compound, symmetry, system, method, remark, total spin magnetic moment of the cell [Bohr magnetons], maximum spin magnetic moment on a single atom [Bohr magnetons]
cubic GeSn5N8, F-43m, "Sb-on-Sn substitution (Sb_Sn) (4-fold site), x_Sb = 20%", LDA, doubtful, 0.151, 0.024
GaAl5N6, P31m, "neutral N vacancy (site 2 of 3), 36-atom cell", PBEsol, -, 0.998, 0.175
orthorhombic SnGeSi2O8, Cmm2, "H-on-O substitution (H_O) (next to 1 Ge, 1 Si and 1 Sn), x_H = 6.25%", rSCAN, doubtful, 0.249, 0.054
cubic SrTiO3, Pm-3m, "In-on-Ti substitution (In_Ti), x_In = 25%", WC, doubtful, 0.135, 0.011
D019 WCo3, P63/mmc, "Mo substituting for W, 1 in 6", AM05, doubtful: the smearing may have much effect on the result, 0.015, 0.001
trigonal Ge3N4, P31c, "C-on-N substitution (C_N) (site 1 of 4), 1/16 substitution", PBE, -, 0.999, 0.388
MnO, R-3m, "F substituting for O, 1 in 14", PBEsol+U, doubtful, 0.002, 4.609
cubic AlSb, -, "neutral H interstitial defect (H_i), 32 atoms per supercell", PBE, -, 0.931, 0.171
trigonal InAlN2, P3m1, "neutral N self-interstitial (N_i), 36 atoms per supercell", PBE, -, 0.997, 0.401
trigonal In2AlGaSSe3, P3m1, "Fe-on-Al substitution (Fe_Al), 1/4 substitution", PBE+D3(BJ), -, 3, 2.774
orthorhombic MnSeO4, Cmcm, "neutral Mn-on-Se antisite (Mn_Se), 36 atoms per supercell", PBEsol, not the ground state, 31, 3.838
LaTeCl, P4/nmm, "Ba substituting for La, 25% Ba", PBEsol+D3(BJ), doubtful, 0.000, 0.000
trigonal Mo2S3Se, P-3m1, "neutral missing Mo atom (V_Mo) (next to 6 S), 36 atoms per supercell", LDA, "doubtful: the moment doesn't fit the electron count, so bands are partly filled on this k-mesh", 0.684, 0.077
Sr2H3I, P-3m1, "S substituting for I, 1 in 4", PBE+D3, "doubtful: the moment doesn't fit the electron count, so bands are partly filled on this k-mesh", 0.547, 0.096
Sr2SnS4, Ama2, "neutral Sr vacancy (8-fold site), 28-atom cell", LDA, "doubtful: the moment doesn't fit the electron count, so bands are partly filled on this k-mesh", 1.505, 0.182
InGaAlP3, Cm, "neutral Al vacancy, 36-atom cell", RPBE, "doubtful: the moment doesn't fit the electron count, so bands are partly filled on this k-mesh", 1.251, 0.107
willemite-II Si3N4, -, "Al-on-Si substitution (Al_Si), x_Al = 8.33%", WC, -, 1, 0.101
trigonal CaCd2P2, P-3m1, "Al-on-Cd substitution (Al_Cd), 1/12 substitution", r²SCAN, doubtful, 0.000, 0.000
monoclinic Ge3Si3N8, C2, "Al-on-Si substitution (Al_Si) (site 1 of 2), 1/6 substitution", PBEsol, -, 0.999, 0.066
orthorhombic SrAuAs, Cmcm, "Si-on-As substitution (Si_As), biaxially strained by +3% in the ordered crystal's own (10-10) plane, 1 out of 8", PBE+D3(BJ)-ATM, doubtful, 0.107, 0.009
monoclinic MgNiO2, C2/m, "neutral H interstitial defect (H_i), 24 atoms per supercell", vdW-DF2, "doubtful: the moment doesn't fit the electron count, so bands are partly filled on this k-mesh", 9.905, 1.570
monoclinic MnMoO4, P2/c, "neutral missing Mo atom (V_Mo), 24 atoms per supercell", r2SCAN+rVV10, not the ground state, 14, 2.856
trigonal Cd3Be3S5Se, P3m1, "neutral missing Be atom (V_Be) (site 3 of 3), 36 atoms per supercell", PBEsol, "doubtful: the moment doesn't fit the electron count, so bands are partly filled on this k-mesh", 1.629, 0.253
rhombohedral V2CoNiSi2, R3m, "neutral missing Ni atom (Va_Ni), 24 atoms per supercell", PBE, -, 0.004, 0.003
orthorhombic Cd8S7Se, Cmmm, "P-on-S substitution (P_S) (site 2 of 3), x_P = 7.14%", LDA, "doubtful: the moment doesn't fit the electron count, so bands are partly filled on this k-mesh", 0.531, 0.169
rhombohedral Mg2AsI, R3m, "neutral missing Mg atom (V_Mg) (4-fold site), 28 atoms per supercell", LDA, "doubtful: the moment doesn't fit the electron count, so bands are partly filled on this k-mesh", 1, 0.755
Li2TaNbO6, R3, "Ti substituting for Nb, 1 in 4", PBEsol, doubtful, 0.999, 0.102
In3AlO6, R3, "neutral In vacancy (site 1 of 3), 40-atom cell", PBE, -, 2.998, 0.356
CdCr2Se4 spinel, -, "Ti-on-Cr substitution (Ti_Cr), x_Ti = 25%", LDA, "doubtful: the moment doesn't fit the electron count, so bands are partly filled on this k-mesh", 9.851, 2.839
LiBaH3, Pm-3m, "neutral H vacancy, 40-atom cell", LDA (VWN), -, 0.926, 0.036
orthorhombic SiGe7, Cmm2, "Mn-on-Ge substitution (Mn_Ge) (site 4 of 4), biaxial ε∥ = -1% on (110), doping level 1/28", PBE, -, 3, 3.710
hexagonal Si4C3Ge, P6_3mc, "neutral missing Si atom (V_Si) (site 1 of 2), 32 atoms per supercell", PBE+D3(BJ), "doubtful: the moment doesn't fit the electron count, so bands are partly filled on this k-mesh", 0.880, 0.474